Formula; System; Theory; Remark; Result
elementary step Ti(CH₃)₂* → Ti(CH₃)* + CH₃* over the Si termination of C49-TiSi₂(021) indexed with a < c < b; -; harmonic transition-state theory on RPBE//rev-vdW-DF2; "the path may not begin at the reactant's pose; DFT didn't follow the whole path"; log10(k_rev/s⁻¹) at 300 °C, per site at unit coverages 6.8
MoO₂(NH)Cl₂* dissociation to MoO₂(NH)Cl* and Cl* on the Mo/N termination of β-Mo₂N(001); -; harmonic transition-state theory on optB88-vdW//rev-vdW-DF2; "the same calculation in rev-vdW-DF2 missed its lab check on barriers; the program warned about an electronic state"; log10(k_rev/s⁻¹) at 300 °C, per site at unit coverages 2.5
the reaction CH3CCHCCH3* → CH3CCHCCH2* + H* on Al-terminated θ-CuAl2(001) precovered with 10.9 O per nm²; 1.46 nm² cell; harmonic transition-state theory on r2SCAN+rVV10//rev-vdW-DF2; "the same calculation in rev-vdW-DF2 missed its lab check on clean surfaces' barriers; the surface itself rearranges; the layer rearranges into a higher form than its reference, and a lower one may exist; the layer has a lower arrangement that the search missed; the barrier may be too high, as the path starts above the reactants' lowest state; may include a further rebuilding of the surface"; log10(k_rev/s⁻¹) at 300 °C, per site at unit coverages -13.4
Ru(PF₃)₅* → Ru(PF₃)₄* + PF₃* on Ru(0001); -; harmonic transition-state theory on RPBE//rev-vdW-DF2; the saddle is mainly another motion than the bond's breaking; "log10(k_rev/s⁻¹) at 300 °C, per site at unit coverages -12.5; log10 of the reaction probability per gas-surface collision at 300 °C -25.2"